Simulation summary

MgNa2Pb (space group P63/mmc) by DFT (LDA) -> formation enthalpy -0.2 eV per atom
MgCd2ZnTe4 (space group I-4) by DFT (LDA) -> calculated VBM–CBM gap 1.0 eV